Simulation summary

Pd2AuIn2 (1 0 0) surface [P4/mbm, no. 127], thickness t = 11.1 Å | DFT-r2SCAN | density of states within about 0.2 eV of the Fermi level 0.345 states/eV per atom
Sc4PtNi3 (11-20) surface [R-3m, no. 166], thickness t = 11.2 Å | r²SCAN+rVV10 | density of states within about 0.2 eV of the Fermi level 0.649 states/eV per atom
Sc2Ni6B (1 1 1) surface [Fm-3m, no. 225], thickness t = 8.6 Å | DFT-HSE06 | density of states within about 0.2 eV of the Fermi level 0.294 states/eV per atom
bcc V (1 1 1) surface, thickness t = 7.7 Å | r²SCAN+D3(BJ) | density of states within about 0.2 eV of the Fermi level 1.476 states/eV per atom
LaScPd2 [P4/mmm, no. 123] | WC | density of states within about 0.2 eV of the Fermi level 0.943 states/eV per atom | mean Fermi velocity 4.150 10⁵ m/s
Y4PdAg2Ga [R-3m, no. 166] | DFT-r2SCAN | density of states within about 0.2 eV of the Fermi level 0.642 states/eV per atom
Sr2Pt2Al3 [C2/m, no. 12] | DFT-r2SCAN | density of states within about 0.2 eV of the Fermi level 0.381 states/eV per atom
ScRu2Bi, (110)-oriented film, thickness: approx. 9 Å | DFT-r2SCAN (remark: doubtful) | density of states within about 0.2 eV of the Fermi level 0.573 states/eV per atom
SmOBr (1 0 0) surface [P4/nmm, no. 129], thickness t = 3.9 Å | DFT-PBEsol | density of states within about 0.2 eV of the Fermi level 2.246 states/eV per atom | spin polarisation near the Fermi level 100 % | largest spin moment on one atom 4.970 μB
ZrV2Ru3 [P4/mmm] | DFT (LDA) | density of states within about 0.2 eV of the Fermi level 0.933 states/eV per atom
Zr4Se3Te5 [Pm, no. 6], isolated sheet, 1 ML | rev-vdW-DF2 | density of states within about 0.2 eV of the Fermi level 0.277 states/eV per atom
Ba2N2F [C2/c, no. 15] | DFT-r2SCAN | density of states within about 0.2 eV of the Fermi level 0.369 states/eV per atom
Ca2YAu3 [Cmmm, no. 65] | DFT (LDA) | density of states within about 0.2 eV of the Fermi level 0.610 states/eV per atom
Ru2CoCuAl4 [P4mm, no. 99] | LDA+SOC | density of states within about 0.2 eV of the Fermi level 0.532 states/eV per atom | largest spin moment on one atom 0.028 μB
TaW6 [R-3, no. 148] | BEEF-vdW | density of states within about 0.2 eV of the Fermi level 0.375 states/eV per atom
Co8In (0 0 1) surface [I4/mmm, no. 139], thickness t = 5.3 Å | DFT-PBEsol | density of states within about 0.2 eV of the Fermi level 1.399 states/eV per atom | spin polarisation near the Fermi level -74.73 % | largest spin moment on one atom 1.818 μB